Formula & Symmetry & System & Theory & Remark & Result \\
\hline
the reaction cyclo[C(CCH2)CHCH(O)CHCHCH]* → cyclo[C(CCH)CHCH(O)CHCHCH]* + H* on Mo(111) & - & - & harmonic transition-state theory on r2SCAN+rVV10//rev-vdW-DF2 & the same calculation in rev-vdW-DF2 missed its lab check on barriers & log10 of the forward rate constant in s⁻¹ (200 °C) 11.3; log10 of the forward rate constant in s⁻¹ (300 °C) 11.7; log10 of the forward rate constant in s⁻¹ (400 °C) 12.0; log10 of the backward rate constant in s⁻¹ (300 °C, per site at unit coverages) 6.2 \\
single Ag atom adsorbed on Pd(100) & - & - & PBEsol & - & distance to the nearest Pd atom (at its lowest site) 2.70 Å; height above the clean surface's outermost atom (at its lowest site) 1.83 Å; Bader charge (at its lowest site) 0.13 e; magnitude of its Hirshfeld spin moment (at its lowest site) 0.00 μB \\
the gas-phase reaction HfCpCl3 + Si(OCH3)(OSiH3)3 → Hf(OSi(OSiH3)3)CpCl2 + CH3Cl & - & second reactant: a molecular model of a methoxy group; surface modeled: silica & ωB97X-D3(BJ) & - & reaction entropy at 298 K and 1 bar -48.9 J/(mol K); zero-point contribution to the reaction enthalpy -3.2 kJ/mol \\
otherwise H-covered Ge(001)-2×1 & - & reaction GeH3* → GeH* + H2(g) (elimination from an adsorbed fragment; the group's H leaves with one of its own H atoms) at the two atoms of one dimer (Ge-GeH3 and Ge-H), 2.56 nm² cell & transition-state theory on ωB97M-V//r2SCAN+rVV10 & not checked against measurements; a higher saddle may lie on the way; the surface rearranged as it relaxed & log10 of the rate constant of crossing the barrier in s⁻¹ (300 °C) -2.6; log10 of the rate constant of crossing the barrier in s⁻¹ (400 °C) -0.3; log10 of the rate constant of crossing the barrier in s⁻¹ (500 °C) 1.5 \\
Al$_{2}$O$_{3}$(0001) (α phase, clean surface) & - & surface Al atom (bonded to 3 O, and to Br of the adsorbate; 0.5 Å above the adsorbate-free surface's top heavy atom) beside reacted HBr (split into Br (on Al) and H (on O)), coverage 0.73 per nm² & PBEsol ΔSCF on r2SCAN+rVV10 geometries & its lab check passed, but had no case like this; its calibration, in a metal, may not carry over; other products may be lower & core-level Al 2p3/2 binding energy (from the vacuum level of the adsorbate-free surface, calibrated to one measured line) 78.56 eV \\
an isolated pair of neutral Mg and Al atoms & - & lowest electronic state found, relative to the separate atoms & scalar-relativistic CCSD(T) & not checked against measurements & interaction energy (0.35 Å apart) 1040.2 eV; interaction energy (0.4 Å apart) 753.0 eV; interaction energy (0.45 Å apart) 568.8 eV; interaction energy (0.5 Å apart) 447.4 eV; interaction energy (0.6 Å apart) 282.7 eV; interaction energy (0.7 Å apart) 165.8 eV \\
P occupying an Al site at the coincidence-site-lattice Σ9 (221)[1$\bar{1}$0] symmetric tilt boundary in CsCl-type NiAl & - & one solute atom per 0.74 nm² & r²SCAN & not checked against measurements; the cut leaves faces that lie above the crystal's plain ones & Rice-Wang change in the work of separation per solute atom (negative if embrittling) (solute at its most stable site on either fracture surface) -1.21 eV; change in the work of separation per area (solute at its most stable site on either fracture surface) -0.26 J/m²; free-surface segregation energy from a substitutional site in bulk NiAl (negative if bound) (solute at its most stable site on either fracture surface) -2.24 eV \\
otherwise H-passivated Si(001)-2×1 surface & - & reaction C2H2(g) → C2H2* (addition to dangling bonds; one C atom bonds to each site) at the two atoms of one dimer (bare Ge and bare Ge), 2.36 nm² cell & transition-state theory on rev-vdW-DF2//r2SCAN+rVV10 & r2SCAN+rVV10 missed its lab check on barriers & log10 of the rate of crossing the barrier in s⁻¹ (from the gas at 1 Torr, per free site, 400 °C) 4.1; log10 of the rate of crossing the barrier in s⁻¹ (from the gas at 1 Torr, per free site, 600 °C) 3.9; log10 of the rate of crossing the barrier in s⁻¹ (from the gas at 1 Torr, per free site, 800 °C) 3.7; log10 of the rate of crossing the barrier in s⁻¹ (from the gas at 1 Torr, per free site, 1000 °C) 3.7; log10 of the rate constant of crossing the barrier in s⁻¹ (from the adsorbed state, 400 °C) 10.3; log10 of the rate constant of crossing the barrier in s⁻¹ (from the adsorbed state, 600 °C) 10.7 \\
free-standing (001) slab of polar orthorhombic (Pca21) Hf$_{0.5}$Zr$_{0.5}$O$_{2}$ with 6 cation layers & - & polar axis c, Hf and Zr in alternate planes, at -1.5% biaxial strain, with 1 × (OH⁻ added on the positive face and H⁺ added on the negative face) per 26 Å² cell & r2SCAN on r2SCAN+rVV10 geometries & not checked against measurements; sensitive to the arrangement of H & vacuum level at the polarization's positive face minus that at its negative face -0.46 eV \\
(101)-oriented α-cristobalite SiO$_{2}$ with a single-silanol surface concentration of 4.9 × 10¹⁴ cm⁻² & - & O atom (bonded to O and Si of the surface) of adsorbed atomic O, coverage 0.61 per nm² & r2SCAN on r2SCAN+rVV10 geometries & at best metastable, as a reacted form is lower; a bond of the surface opens & Bader charge of O (ground state) -0.81 e \\
wurtzite AlN & - & vacancy-Be pair ($\mathrm{V_{Al}}$–$\mathrm{Be_{Al}}$), net spin 1 μB at charge +1 and 0 μB at charge 0, in a metastable form at charge 0 & r2SCAN + one-dimensional multiphonon theory with HSE06 coupling & the same atoms are lower as another defect; depends on where the coupling is taken; such values missed their lab check badly, and real capture can be far faster & direct multiphonon capture cross-section at 300 K (hole capture at charge 0) 8.3e-17 cm² \\
La-substituted In$_{2}$O$_{3}$ (Ia-3, 6.25% of the In sublattice, dopant concentration 1.9×10²¹ cm⁻³) & - & periodic array of neutral dopants, site beside 6 O, at the undoped r2SCAN lattice, site symmetry 2, no spin-orbit coupling & r²SCAN & not checked against measurements; another form is close in energy, and other methods may prefer it & band velocity relative to the undoped band's (corrected for the array's band folding, conduction band, at the level that one electron per dopant would reach) 1; spectral weight kept by the unfolded band (conduction band, at the level that one electron per dopant would reach) 92 %; share of the band on La (conduction band, at the level that one electron per dopant would reach) 0.9 %; share of the band on the replaced atom before doping (conduction band, at the level that one electron per dopant would reach) 3.4 % \\
vacuum-separated ZrO$_{2}$ (011) slab containing 7 cation planes and constructed from the nonpolar orthorhombic structure (space group Pbcn) & - & indexed on a 5.0 × 5.6 × 5.2 Å cell, bare & r2SCAN on r2SCAN+rVV10 geometries & not checked against measurements; the Pbcn crystal isn't quite a minimum; the film left that phase as it relaxed, and what it became depends on the search & excess energy per surface area (mean of both faces, relative to the crystal) 1.630 J/m²; energy relative to the bulk monoclinic (P21/c) phase 684.4 meV per cation; magnitude of the difference between its faces' vacuum levels 0.00 eV \\
Li$_{2}$PdAl & F$\bar{4}$3m & r2SCAN structure & r²SCAN & - & product ρλ of resistivity and mean free path (constant mean free path) 8.25 ×10⁻¹⁶ Ω m² \\
O-vacancy defect in an a-In-Ga-O film composition of In:Ga = 1:2 (atomic) & - & 180-atom sample no. 5, Fermi level at the conduction band minimum, against ½O2 & DD-PBE0 & a learned potential made the glass; not checked against measurements & formation energy at the most stable site (charge +2) 3.34 eV; formation energy at the most stable site (charge 0) 2.80 eV \\
neutral C atom interacting with a neutral Tl atom in vacuum & - & lowest electronic state found, relative to the separate atoms & scalar-relativistic Hartree-Fock & not checked against measurements & interaction energy (0.2 Å apart) 7676.6 eV; interaction energy (0.25 Å apart) 4770.1 eV; interaction energy (0.3 Å apart) 3131.2 eV; interaction energy (0.35 Å apart) 2118.4 eV; interaction energy (0.4 Å apart) 1483.3 eV; interaction energy (0.45 Å apart) 1072.6 eV \\
Mg-Zr co-doped wurtzite GaN with 25% Mg and 25% Zr on the cation sites & - & stress-free, one quasi-random Ga24Mg12Zr12N48 cell, lowest unconstrained path found for polarization reversal in 48 formula units & LDA & not checked against measurements & switching barrier 66.3 meV per formula unit \\
4H-SiC & - & C-B pair ($\mathrm{C_{i}}$–$\mathrm{B_{C}}$), 4H polytype, charge 0, spin 1/2, on the quasi-cubic site of C, about Cs symmetry, nucleus: Si with 3 C at 1.86 to 1.87 Å and 1 B at 1.87 Å, 2.88 Å from the atom with the most spin & r2SCAN on HSE06 geometries & this charge is never the stable one & net spin on the atom (in its Voronoi cell) 0.063 electrons \\
short-circuited Ru(0001)/Pca2_1-Hf$_{0.5}$Zr$_{0.5}$O$_{2}$(111)/Ru(0001) heterostructure & - & 6 cation planes thick, ordered alloy, hcp Ru strained to fit the film, abrupt single-domain model, polarization counted from cubic fluorite, with 1 O removed for each outermost cation at its top interface, polarized toward the top interface & RPBE on r2SCAN+rVV10 geometries & the same calculation in HSE06 missed its lab check & electron barrier (interface that the polarization points away from) 1.53 eV; electron barrier (interface that the polarization points toward) 1.28 eV; hole barrier (interface that the polarization points away from) 2.59 eV; hole barrier (interface that the polarization points toward) 2.84 eV \\
h-BN & P6$_{3}$/mmc & Ru interstitial ($\mathrm{Ru_{i}}$) & r2SCAN+rVV10 with HSE06 band edges & a lower state may be missing; less sure for a partly filled d or f shell; the host's gap may be too narrow & transition level above valence band (+1/0) 2.70 eV; transition level below conduction band (+1/0) 2.82 eV; transition level above valence band (0/-1) 4.62 eV; transition level below conduction band (0/-1) 0.90 eV; transition level above valence band (-1/-2) 4.91 eV; transition level below conduction band (-1/-2) 0.60 eV \\
gaseous AlCl3(NH3) & - & name: amminetrichloroaluminium & ωB97M-V//ωB97X-D3(BJ) & - & change in the cation's energy on relaxing from the neutral's geometry -0.67 eV; change in the anion's energy on relaxing from the neutral's geometry -0.12 eV \\
reaction TiCpCl3* + Al* → TiCpCl2* + AlCl* on Al-terminated Al3Ti(110) & - & - & optB88-vdW//rev-vdW-DF2 & the same calculation in rev-vdW-DF2 missed its lab check; a lower path, on which other bonds change too, may exist; a lower minimum lies just before the saddle & activation barrier from the separately adsorbed reactants 0.48 eV \\
amorphous multicomponent oxide with In, Ga and Zn cations in a mole ratio of 10:1:1 & - & 11 O atoms (those within 4 Å of the defect) at an O vacancy (charge +2; the missing O was bonded to 4 In; nearest metals In at 2.2 Å, In at 2.5 Å, In at 2.6 Å, In at 2.6 Å and In at 3.7 Å) & r²SCAN & not checked against measurements; a learned potential made the glass; without the cell's charged background, about 0.2 eV higher per unit of positive charge & mean initial-state O 1s binding-energy shift (relative to the same atoms without the defect) 0.28 eV \\
hydroxylated HfO$_{2}$ (monoclinic) ($\bar{1}$11), 2.3 terminal + 2.3 bridging OH/nm^2 & - & reaction O-H* + MoOCl4 → O-MoOCl3* + HCl (first ligand exchange), 1.31 nm² cell & r2SCAN+rVV10 & this method missed its lab check on barriers; a lower path may exist & activation barrier (from the adsorbed state) 0.67 eV; transition-state energy (relative to the separated reactants) -1.00 eV; reverse barrier (from the adsorbed products) 1.25 eV \\
an SnS-type monolayer of SnSe & - & at -2% strain along the zigzag axis with the other axis held, in a form with no polar shift, on the polar form's lattice & r²SCAN & not checked against measurements & energy relative to the polar form 146.02 meV per 4-atom cell \\
C2* on Al/Sc-terminated Al$_{3}$Sc(111) & - & - & rev-vdW-DF2 & the surface itself rearranges & shortest bond from adsorbate C to surface Al 2.02 Å; shortest bond from adsorbate C to surface Sc 2.23 Å; C-C bond length within the adsorbate 1.37 Å \\
decomposition SiCl$_{3}$F* → SiCl$_{2}$F* + Cl* over Si-terminated PtSi(011), indexed with b < a < c & - & - & harmonic transition-state theory on RPBE//rev-vdW-DF2 & the reactant is unbound in this method, so this means little & log10 of the forward rate constant in s⁻¹ (200 °C) 5.3; log10 of the forward rate constant in s⁻¹ (300 °C) 6.5; log10 of the forward rate constant in s⁻¹ (400 °C) 7.4 \\
reaction Ru(CH2CHCHCH2)(PhEt)* + O* → Ru(cyclo[C(CH2CH2)CHCHCHCHCH])(CH2CHCHCH2)* + OH* on Ru(10-15) & - & PhEt: ethylbenzene & RPBE//rev-vdW-DF2 & this method puts whole depositions too far uphill; a bond is so stretched that an adsorbate may be little more than its pieces & reaction energy (each species adsorbed separately) -0.68 eV \\
the reaction NHNH* → NHN* + H* on Mo/N-terminated β-Mo2N(001) & - & - & optB88-vdW//rev-vdW-DF2 & not checked against measurements & reaction energy (each species adsorbed separately) -0.03 eV \\
aqueous cleavage of the Si-B bond of SiH2(OH)-BH3⁻ (a cluster model of boron-doped silicon) by water & - & 3 further explicit waters, in pure water, direct path with no adduct & ωB97M-V/C-PCM//B3LYP-D4 & this method missed its lab check & Gibbs energy of the reactant complex relative to the separated reactants (25 °C) 11.5 kJ/mol; Gibbs energy of the first transition state relative to the separated reactants (H transfer, 25 °C) 143.8 kJ/mol; Gibbs energy of the intermediate relative to the separated reactants (with the bond whole, 25 °C) 40.8 kJ/mol; Gibbs energy of the second transition state relative to the separated reactants (Si-O forms and Si-B breaks, 25 °C) 51.2 kJ/mol; Gibbs energy of the product complex relative to the separated reactants (25 °C) -84.8 kJ/mol \\
Zn(C2H5)(hfac) adsorbed on Cu(111) & - & hfac: hexafluoroacetylacetonate & rev-vdW-DF2 & - & zero-point energy change on adsorption -0.04 eV; net Bader charge on the adsorbate -0.24 e; work function change on adsorption (one adsorbate per 1.41 nm²) 0.12 eV; highest harmonic wavenumber of the adsorbate 3134 cm-1 \\
CpH(ads) on Rh(211) & - & - & RPBE//rev-vdW-DF2 & the same calculation in rev-vdW-DF2 missed its lab check on binding energies & harmonic free energy of adsorption at 10 Pa (200 °C) -0.16 eV; harmonic free energy of adsorption at 10 Pa (300 °C) 0.12 eV; harmonic free energy of adsorption at 10 Pa (400 °C) 0.39 eV \\